First-principles data

Formula  Space group  Case  Functional  Frequency below which heat is carried (50%) [cm-1]  Frequency below which heat is carried (90%) [cm-1]
triclinic BiMnVO5  P-1, #2  at a temperature of 600 K  r2SCAN+U  39  240
cubic ZnCo2Te4  Fd-3m, #227  at a temperature of 300 K  r²SCAN  41  97
tetragonal CuMg14AlO16  P4/mmm, #123  at a temperature of 300 K  r²SCAN  69  325
NiAs-type IrSn  -  at a temperature of 600 K  r²SCAN  57  109
Sr2ThH8  Immm  at 300 K  r²SCAN  70  140
tetragonal AgScTe2  P-421m, #113  at a temperature of 300 K  r2SCAN+rVV10  27  115
tetragonal BiOCl  P4/nmm, #129  at a temperature of 300 K  r2SCAN+rVV10  56  327
orthorhombic Bi2CuIrO8  Cmmm, #65  at a temperature of 300 K  r²SCAN  59  147
monoclinic La2O(CN2)2  C2/c, #15  at a temperature of 300 K  r²SCAN  53  127
tetragonal Ga4SnSb2Te  I-42m, #121  at a temperature of 600 K  r2SCAN+rVV10  33  85
high-temperature clinoenstatite (MgSiO3)  C2/c, #15  at a temperature of 600 K  r²SCAN  98  419
Mg5VO6  C2/m  at 600 K  r2SCAN+U  146  330
trigonal SrIr2P2  P3221, #154  at a temperature of 600 K  r²SCAN  49  100
ZnGaAlTe4  I-4  at 600 K  r2SCAN+rVV10  34  72
hexagonal AgAuIn2O4  P-6m2, #187  at a temperature of 600 K  r²SCAN  50  172
layered LiCoO2  R-3m  at 300 K  r2SCAN+U  198  325
trigonal Ag2InAlO4  P-3m1, #164  at a temperature of 300 K  r²SCAN  91  220
rhombohedral BaHgO2  R-3m, #166  at a temperature of 600 K  r²SCAN  32  94
orthorhombic Sr2Si5N8  Pmn21, #31  at a temperature of 600 K  r²SCAN  303  685
GdCuO3  Pnma  at 600 K  r²SCAN  64  220
double perovskite Sr2YSbO6  -  at a temperature of 600 K  r²SCAN  57  217
rhombohedral Zn4SeS3  R3m, #160  at a temperature of 600 K  r²SCAN  43  97
weberite-type La3NbO7  Pnma, #62  at a temperature of 300 K  r²SCAN  59  283
KMgBO3  P213  at 600 K  r²SCAN  60  168
tetragonal BaGa2Te4  P4/nbm, #125  at a temperature of 300 K  r2SCAN+rVV10  27  92
Cu2BeSiS4  I-42m  at 600 K  r²SCAN  51  163
Sn2S3  P21/m  at 600 K  r2SCAN+rVV10  33  112
LuY7O12  I212121  at 300 K  r²SCAN  53  111
cubic RhAsSe  P213, #198  at a temperature of 300 K  r²SCAN  92  179
cubic Zn3MnTe4  P-43m, #215  at a temperature of 300 K  r2SCAN+rVV10  30  70
monoclinic TiRhSn  Cm, #8  at a temperature of 600 K  r²SCAN  59  129
cubic MgTiIrAl  F-43m, #216  at a temperature of 600 K  r²SCAN  74  228